DFT results

| Formula | Symmetry | Case | Method | Remark | Result |
|---|---|---|---|---|---|
| reaction CoCp(CO)2(g) + 2 SiH3CH3(g) → CoSi2(s) + C2H4(g) + 5/2 C2H2(g) + 2 CO(g) + 4 H2(g) | - | - | r2SCAN+rVV10//rev-vdW-DF2 | this method missed its lab check, putting depositions too far uphill | electronic reaction energy 7.67 eV; reaction free energy with each gas at 1 bar (200 °C) 2.93 eV; reaction free energy with each gas at 1 bar (300 °C) 2.07 eV; reaction free energy with each gas at 1 bar (400 °C) 1.21 eV |
| free pair of neutral neon atoms | - | lowest state found, impact parameter b = 0, vs. Ecm | scalar-relativistic Hartree-Fock | the same calculation in r2SCAN missed its lab check on noble gases' repulsion below 80 eV | distance of closest approach (at 1 eV) 1.795 Å; distance of closest approach (at 3 eV) 1.556 Å; distance of closest approach (at 10 eV) 1.295 Å; distance of closest approach (at 30 eV) 1.048 Å; distance of closest approach (at 100 eV) 0.689 Å; distance of closest approach (at 300 eV) 0.4826 Å |
| amorphous In-Ga-Zn-O (In:Ga:Zn = 1:1:2) | - | O atom (bonded to 2 Ga and 2 Zn; 3.34 Å from the defect) at interstitial H (charge -1; as H on metal; nearest metals Zn at 1.7 Å, In at 1.9 Å, Zn at 2.3 Å, Zn at 2.9 Å and Ga at 3.1 Å) | DFT-r2SCAN | not checked against measurements; a learned potential made the glass; usually not the lowest form at this charge; includes a lasting rearrangement of the glass; without the cell's charged background, about 0.2 eV higher per unit of positive charge; with the core hole its sign may differ | initial-state O 1s binding-energy shift (relative to its element's mean in the defect-free film) 0.43 eV; initial-state O 1s binding-energy shift (relative to the same atom without the defect) 0.13 eV |
| OH-terminated α-cristobalite SiO₂(101) with 4.9 single Si-OH groups per nm² | - | band of the Si-O stretch of OH bonded to Si (mixed with the motion of the slab's own bonds; bend of OH bonded to Si; one mode per cell) at the reacting site before the step O-HfCl3* + N2H4 → O-HfCl2(NHNH2)* + HCl (earlier: HfCl4 binds at O-H and loses Cl as HCl), 1.6 nm² surface cell | r2SCAN+rVV10 | not checked against measurements | infrared intensity (per cell, field normal to the surface) 11 km/mol |
| InGaZnO4 | P2/m | Mn on Ga's site, Ga and Zn ordered in rows, charge +2, spin 1, about Cs symmetry, nucleus: In with 6 O at 2.13 to 2.28 Å, 3.61 Å from the atom with the most spin, mean of 2 alike | DD-PBE0 on HSE06 geometries | the sign means little, as η is near 1 | quadrupole coupling eQVzz/h of ¹¹⁵In 163 MHz |
| oxygen-vacancy–sulfur complex near the interface of an amorphous HfO₂ film on amorphous InGaZn₄O₇ | - | 0.6 Å into the a-InGaZn₄O₇ from interface 1 | HISS | one site in one model; a metastable level in HSE06; the same calculation in HSE06 missed its lab check | transition level above valence band of amorphous InGaZn4O7 (+1/0) 1.44 eV |
| amorphous In-Ga mixed oxide with a molar In-to-Ga ratio of 3:1 | - | hydroxyl's O at interstitial H (charge -1; with two electrons trapped on metals) | LAK ΔSCF on r2SCAN geometries | a learned potential made the glass; without the cell's charged background, about 0.2 eV higher per unit of positive charge; most sites may ionize in a larger cell; some sites aren't minima in HSE06; some sites include a lasting rearrangement of the glass; most sites are probably less stable than at charge +1 | core-level O 1s binding-energy shift (relative to its element's mean in the defect-free film, mean over 15 sites) 1.15 eV; core-level O 1s binding-energy shift (relative to its element's mean in the defect-free film, lowest of 15 sites) 0.45 eV; core-level O 1s binding-energy shift (relative to its element's mean in the defect-free film, highest of 15 sites) 2.09 eV; core-level O 1s binding-energy shift (relative to its element's mean in the defect-free film, mean over the 6 sites where it's bonded to 2 In) 0.91 eV; core-level O 1s binding-energy shift (relative to its element's mean in the defect-free film, mean over the 5 sites where it's bonded to 3 In) 1.16 eV |
| free-standing (110)-oriented anatase TiO₂ film (I41/amd, 8 cation layers thick) | - | uncovered surfaces | r2SCAN+rVV10 | not checked against measurements | spacing between cation layers 1 and 2 (counted from the surface, mean of both faces) 0.765 Å; spacing between cation layers 2 and 3 (counted from the surface, mean of both faces) 1.707 Å; spacing between cation layers 3 and 4 (counted from the surface, mean of both faces) 1.074 Å; spacing between cation layers 4 and 5 (counted from the surface, mean of both faces) 1.582 Å |
| the gas-phase abstraction Ir(EtCp)(chd) + CH3 → Ir(cyclo[C(CH2CH2)CHCHCHCH])(chd) + CH4 | - | chd: 1,3-cyclohexadiene | PW6B95-D3(BJ)//ωB97X-D3(BJ) | the same calculation in ωB97M-V missed its lab check on activation energies | activation enthalpy at 298 K (from separated reactants, doublet path) 45.2 kJ/mol |
| ferroelectric orthorhombic (Pca2_1) Hf₀.₅Zr₀.₅O₂(001) sandwiched between IrAl(110) electrodes under short-circuit conditions | - | 8 cation layers thick, ordered alloy, CsCl-type IrAl strained to match the film, abrupt interfaces, single domain, polarization relative to cubic fluorite | PBEsol with a finer k-mesh on r2SCAN+rVV10 geometries | the same calculation in HSE06 missed its lab check | electron barrier (interface that the polarization points away from) 1.92 eV; electron barrier (interface that the polarization points toward) 1.89 eV; hole barrier (interface that the polarization points away from) 2.13 eV; hole barrier (interface that the polarization points toward) 2.17 eV |
| HF on hydroxylated m-HfO₂ (-111) with 2.3 on-top OH, 2.3 bridging OH and 2.3 co-adsorbed H₂O molecules per nm² | - | molecular adsorbate, areal density 0.76 nm⁻² | RPA+rSE@PBEsol//r2SCAN+rVV10 | not checked against measurements; at best metastable, as a reacted form is lower in r2SCAN+rVV10 | adsorption energy (negative if bound) -0.75 eV |
| a-Ga₂O₃ | - | O atom (of a hydroxyl; neighbours Ga at 1.87 Å (which has 4 O), Ga at 1.95 Å (5 O); H at 1.002 Å; 1.0 Å from the defect) at interstitial H (charge +1; as a hydroxyl; nearest metals Ga at 2.4 Å, Ga at 2.4 Å, Ga at 2.7 Å, Ga at 2.7 Å and Ga at 2.7 Å) | DFT-r2SCAN | such values missed their lab check; a learned potential made the glass; the sign means little, as η is near 1 | quadrupole coupling C_Q of ¹⁷O 6.24 MHz; field-gradient asymmetry η 0.85 |
| symmetric [1-10] tilt grain boundary on the (112) plane of C11b MoSi₂ containing Co in place of Mo | - | solute concentration per unit boundary area: 1.22 nm⁻² | DFT-r2SCAN | not checked against measurements | segregation energy from the same sort of site in bulk MoSi2 (negative if bound) (most stable site) -0.57 eV |
| the gas-phase dissociative ionization e⁻ + HfCpBr2 → HfBr2⁺ + Cp + 2 e⁻ | - | - | ωB97M-V//ωB97X-D3(BJ) | not checked against measurements | thermochemical threshold energy at 0 K 12.17 eV |
| *Al(CH₃CH(CH₂)CH₃)2 + *ScBr₃ → *Al(CH₃CH(CH₂)CH₃)2Br + *ScBr₂ step over the Al–Sc-terminated Al₃Sc (111) facet | - | - | r2SCAN+rVV10//rev-vdW-DF2 | this method puts whole depositions too far uphill | reaction energy (each species adsorbed separately) 0.86 eV |
| polar o-Hf₀.₅Zr₀.₅O₂ with 9.38% of the cations replaced by Ni and 4.69% of the O sites left vacant as compensation | - | 0 GPa, one Zr₁₅Hf₁₄Ni₃O₆₁ quasirandom supercell, spatially uniform +P to −P switching, cross-plane oxygen motion through Pbcm | HSE06 on r2SCAN+rVV10 geometries | - | calculated band gap (at the transition state) 3.9 eV |
| NiSi₂ deposition on Si-terminated NiSi₂(111) by thermal ALD with alternating exposures to first (η⁵-C5H5)Ni(η³-C3H5) and then SiH₄ | - | doses: 10 Pa for 2 s then 100 Pa for 10 s, with 5 s purges | a mean-field microkinetic model on r2SCAN+rVV10//rev-vdW-DF2 (worse than guessing on published processes) | this model missed its lab check; growth from the precursor alone may be false; the model has no sink for the precursor's carbon, so any that stays limits growth; no growth of NiSi2, with solid C favoured; that may be false, as this functional puts deposition too far uphill; not yet steady | net Ni growth per cycle (100 °C) 0.00 atoms/nm²; net Si growth per cycle (100 °C) 0.00 atoms/nm² |
| a-Si₃N₄ with an areal density of 4.3 per nm² for NH₂ and 4.3 per nm² for NH | - | tetrakis(dimethylamido)titanium adsorbed, A = 1.16 nm², P = 10 Pa | transition-state theory on optB88-vdW//r2SCAN+rVV10 | not checked against measurements; one patch of a glass that a learned potential made; the slab has a lower form | log10 of the equilibrium fractional coverage by the intact molecule, ignoring reactions (250 °C) -4.3 |
| TiO₂/GeO₂ superlattice (rutile phase, (101) stacking) | - | layers alternately 2 and 1 cation planes thick, stress-free, space group P21/c, axes in the ideal rutile setting, mechanically clamped single-domain response at 0 K | DFT-PBEsol | the same calculation in r2SCAN+rVV10 missed its lab check; undoped rutile TiO2 comes out much too soft | mean static permittivity 39.9; static permittivity normal to the layers 37.6; static permittivity along a 34.9; static permittivity along b 47.3; static permittivity along c 37.5 |
| HCOOH on bare C54-phase TiSi₂(001) | - | molecular adsorbate, areal density 0.64 nm⁻² | rev-vdW-DF2 | not checked against measurements; the thin slab distorts; the surface is metastable, as it has a lower form | adsorption energy (negative if bound) -2.05 eV |
| zinc-blende ZnSe | F-43m | Cl_Se, dopant-favourable growth limit, (Δμ_Cl, Δμ_Se) = (-2.07, -1.7) eV with respect to the elements | r2SCAN with HSE06 band edges | not checked against measurements | formation energy with Fermi level at valence band top (charge +1) -0.96 eV; formation energy with Fermi level at valence band top (charge -1) 4.30 eV; formation energy with Fermi level in mid gap 0.25 eV |
| In₀.₅Ga₀.₅As(110) (clean surface) | - | surface As atom (bonded to Ga and 2 In; level with the surface's top heavy atom; one of 3 alike) | HSE06 ΔSCF on r2SCAN+rVV10 geometries | its lab check passed, but had no case like this; the alloy is an ordered stand-in | core-level As 3d5/2 binding-energy shift (relative to the substrate's own line) -0.18 eV |
| vacancy of Pt beside a vacancy of Se in free-standing monolayer 1T-PtSe2 | - | - | r2SCAN+rVV10 | - | most stable charge with Fermi level in mid gap 0.00 e |
| hydrogenated amorphous silicon carbonitride (SiCN:H) with 39% H (modelled as Si36N22C28H54) | - | reaction Si-H + HF → Si-F + H2 of one molecule with one Si-H bond, at one 1.5 Å bond picked as typical, with the attacked Si bonded to 1 H, 1 N and 2 C, and the leaving H to 1 Si, at the transition state | r2SCAN+rVV10 | the glass is a bond-switching model | Bader charge of the attacked Si 2.82 e; Bader charge of the leaving H -0.29 e; Bader charge of the molecule's F -0.79 e; Bader charge of the transferred H 0.25 e |
| c-C5(ads) → CCCCC(ads) on Mo(110) | - | ring-C5: a ring of bare carbon atoms | rev-vdW-DF2 | not checked against measurements | reaction energy (each species adsorbed separately) -1.26 eV |
| bare α-Al2O3(0001) | - | Zn atom (in CH3Zn; bonded to C, and to 2 O of the surface) of reacted ZnMe2 (split into CH3Zn (on O) and CH3 (on Al)), coverage 0.73 per nm² | HSE06 ΔSCF on r2SCAN+rVV10 geometries | not checked against measurements; other products may be lower | core-level Zn 2p3/2 binding-energy shift (relative to Zn bonded to 2 C in gaseous ZnMe2) -2.21 eV |
| hexafluoroacetylacetone (enol) adsorbed on Si(111), with one H on each top Si atom | - | coverage 0.87 per nm², reacted: C5H3O2F6 (with H from the surface, on Si) | rev-vdW-DF2//r2SCAN+rVV10 | not checked against measurements; other products may be lower | reactive adsorption energy from the gas (negative if exothermic) -1.44 eV |
| 4H-SiC | P63mc | Ag on Si's site, on the hexagonal site of Si, net spin 3 μB at charge 0 and 2 μB at charge -1 | DFT-HSE06 | the spin is unsure | mass-weighted displacement ΔQ between the charge states (0/-1) 0.78 amu^½ Å; largest displacement of an atom between the charge states (0/-1) 0.04 Å |
| CaAg₂Ge₂ (calcium silver germanide) | I4/mmm | - | RPBE + Boltzmann transport | the same calculation in r2SCAN missed its lab check | electron mean free path at 295 K, as ρλ over the phonon-limited resistivity (along a) 10.9 nm; electron mean free path at 295 K, as ρλ over the phonon-limited resistivity (along c) 12.7 nm; current-weighted electron mean free path at 295 K (along a) 11.7 nm; current-weighted electron mean free path at 295 K (along c) 12.5 nm |
| Al₃Sc(111)/SiO₂(0001) coincidence interface (α-quartz, O-terminated), Co on Al site | - | solute coverage 1 atom per 0.87 nm², 3:4 coincidence cell, 30° rotation, SiO₂ strained 1.7% and 1.7% | DFT-r2SCAN | not checked against measurements; an idealized interface, with no sites tried inside the SiO2; the partner has distorted; a lower structure may exist; the solute relaxes over 1 Å off that site | segregation energy from a substitutional site in bulk Al3Sc (negative if bound) (most stable site) -1.16 eV |
| Na₂PdH₂ (sodium palladium hydride) | I4/mmm | DFT-r2SCAN optimised crystal structure | r2SCAN + Boltzmann transport with a constant mean free path | this method missed its lab check; so anisotropic that a polycrystal's value can lie far from the mean | ordinary weak-field Hall coefficient at 295 K (negative if electron-like) (field along a) -125 ×10⁻¹⁰ m³/C; ordinary weak-field Hall coefficient at 295 K (negative if electron-like) (field along c) -17.8 ×10⁻¹⁰ m³/C; ordinary weak-field Hall coefficient at 295 K (negative if electron-like) (averaged over directions) -89.4 ×10⁻¹⁰ m³/C |
| nickel replacing one host atom in the outermost plane of the tungsten (100) surface | - | - | rev-vdW-DF2 | this method missed its lab check on pure metals | substitution energy (Ni taken from ferromagnetic solid Ni, W returned to solid W) -0.80 eV; segregation energy (from the like site 4.6 Å deep, negative if this site is favored) -1.96 eV |